First-principles data

When the (010) surface of CuCd2GaS4 [Cm] (3.9 Å film) is calculated with hybrid DFT (HSE06), the electron affinity (EA) is 3.25 eV.
We ran HISS on the pyrite-type FeTe2 (0 0 1) surface (t_film = 15.4 Å) (remark: doubtful: this k-mesh is coarse for a metal) and found that its electron affinity (EA) is 4.42 eV.
When the (010) surface of RbK4F5 [C2/m] (7.6 Å film) is calculated with DFT (PBEsol), the electron affinity (EA) is 0.83 eV.
When the (100) surface of SrLa2S2F4 [I4/mmm] (8.0 Å film) is calculated with MS0, the electron affinity (EA) is 2.15 eV.
When a two-dimensional crystal of NbSe2IBr [P-1, triclinic] (2L) is calculated with HSE12s, the electron affinity (EA) is 3.91 eV.
When the (11-20) face of NaRhS2 (sodium rhodium sulfide) [P-3m1, trigonal] (t_film = 10.8 Å) is calculated with HSE12s, the electron affinity (EA) is 4.03 eV.
When the (1 0 0) face of BaCaCdAs2 (barium calcium cadmium arsenide) [Cmc21, orthorhombic] (t_film = 4.4 Å) is calculated with DFT (r2SCAN), the electron affinity (EA) is 1.65 eV.
We ran DFT (PBEsol) on the (0 0 1) face of NaCuZrTe3 (sodium copper zirconium telluride) [Pnma, orthorhombic] (t_film = 5.4 Å) and found that its electron affinity (EA) is 4.25 eV.
We ran vdW-DF2 on the Zn2GaPN4 (1 0 0) surface [I-4, tetragonal] (t_film = 8.9 Å) and found that its electron affinity (EA) is 6.01 eV.
When the K3OBr (1 0 0) surface [P4/mbm, tetragonal] (t_film = 10.9 Å) is calculated with DFT (PBEsol), the electron affinity (EA) is 0.96 eV.
We ran DFT (PBEsol) on the ScPbIO6 (11-20) surface [P312, trigonal] (t_film = 8.1 Å) and found that its electron affinity (EA) is 5.42 eV.
We ran r2SCAN+D3(BJ) on the Ga2AlNP2 (1 0 0) surface [I-4m2, tetragonal] (t_film = 7.3 Å) and found that its electron affinity (EA) is 4.30 eV.
We ran TPSS on the (11-20) face of FrKI2 (francium potassium iodide) [R-3m, rhombohedral] (t_film = 13.0 Å) and found that its electron affinity (EA) is 1.57 eV.
When the (11-20) surface of wurtzite AlP [P63mc] (7.7 Å film) is calculated with HSE06@PBE, the electron affinity (EA) is 3.58 eV.
When the BaSrCdPBi (1 1 0) surface [Cmc21, orthorhombic] (t_film = 13.3 Å) is calculated with DFT-LDA, the electron affinity (EA) is 2.53 eV.
We ran DFT (PBEsol) on the GaAl3PSb3 (11-20) surface [R3m, rhombohedral] (t_film = 8.5 Å) and found that its electron affinity (EA) is 4.21 eV.
We ran LAK on the (001) surface of TlCl [Fm-3m] (9.5 Å film) and found that its electron affinity (EA) is 2.67 eV.
We ran DFT (r2SCAN) on the (110) surface of BeSnSb2 [I-42d] (10.7 Å film) and found that its electron affinity (EA) is 4.59 eV.
When the vacancy-ordered double perovskite Cs2TeBr6 (1 1 1) surface [Fm-3m, cubic] (t_film = 18.8 Å) is calculated with OFR2, the electron affinity (EA) is 3.61 eV.
We ran vdW-DF-cx on a sheet of CaTlI3 [P21/m] (3 layers) and found that its electron affinity (EA) is 2.58 eV.
When the In2Al3P2As3 (1 0 0) surface [C2, monoclinic] (t_film = 9.1 Å) is calculated with DFT (r2SCAN), the electron affinity (EA) is 3.52 eV.
We ran DFT (r2SCAN) on the PbSnSTe (0 1 0) surface [P21/m, monoclinic] (t_film = 6.5 Å) and found that its electron affinity (EA) is 3.95 eV.
When the monoclinic ZrO2 (0 0 1) surface [P21/c, monoclinic] (t_film = 5.2 Å) is calculated with DFT (PBEsol), the electron affinity (EA) is 3.20 eV. In the lab, ZrO2 (phase not stated) shows an electron affinity of 2.07 eV.
When a two-dimensional crystal of Pt2SSe2Te [P21, monoclinic] (4L) is calculated with r2SCAN+rVV10 (remark: doubtful), the electron affinity (EA) is 5.41 eV.
We ran DFT (PBEsol) on a two-dimensional crystal of Sn4TeS7 (remark: doubtful) and found that its electron affinity (EA) is 5.45 eV.
We ran DFT (r2SCAN) on a sheet of InSiTe3 and found that its electron affinity (EA) is 4.39 eV.
When the ramsdellite TiO2 (1 0 0) surface (t_film = 4.7 Å) is calculated with DFT (PBEsol), the electron affinity (EA) is 4.76 eV. Experimentally, TiO2 (phase not stated) has an electron affinity of 4.1 eV (from conduction band minimum versus vacuum).
We ran GAM on the (110) surface of Pb3Sn2S3Se2 [I4mm] (11.8 Å film) and found that its electron affinity (EA) is 2.87 eV.
We ran WC on the (1 1 0) face of BeZnTe2 (beryllium zinc telluride) [I-42d, tetragonal] (t_film = 6.2 Å) and found that its electron affinity (EA) is 3.62 eV.
When a two-dimensional crystal of SnTe (tin telluride) [Pnma, orthorhombic] (1-layer) is calculated with r2SCAN+rVV10, the electron affinity (EA) is 3.28 eV. In the lab, SnTe (Fm-3m) shows an electron affinity of 4.2 eV (8e+20 carriers per cm³, from Al-Al2O3-SnTe junction, tunnelling).
When a two-dimensional crystal of Mo2SSe2Te [C2/m, monoclinic] (1-layer) is calculated with rVV10 (remark: doubtful), the electron affinity (EA) is 3.70 eV.
We ran EV93 on the In4AlP2Sb3 (0 1 0) surface [Cm, monoclinic] (t_film = 6.5 Å) and found that its electron affinity (EA) is 4.00 eV.